monoclinic AgSbTe (space group C2/m, monoclinic) by r²SCAN+rVV10 → volume per atom 27.9 Å³ per atom
tetragonal Tb5PbTe4 (space group I4/m, tetragonal) by r²SCAN+rVV10 → volume per atom 29.5 Å³ per atom
orthorhombic ZrAgKS3 (space group Cmcm, orthorhombic) by r²SCAN → volume per atom 23.1 Å³ per atom
RbZnP (space group P63/mmc) by r²SCAN → volume per atom 26.1 Å³ per atom
rhombohedral Ti8C4O3 (space group R-3m, rhombohedral) by r²SCAN → volume per atom 10.6 Å³ per atom
rhombohedral Cu5Rh3 (space group R-3m, rhombohedral) by r²SCAN → volume per atom 12.6 Å³ per atom
monoclinic MoIn15Te8S16 (space group Cm, monoclinic) by HSEsol → volume per atom 30.9 Å³ per atom
orthorhombic RhNi31Mo16 (space group Fmm2, orthorhombic) by r²SCAN → volume per atom 12.1 Å³ per atom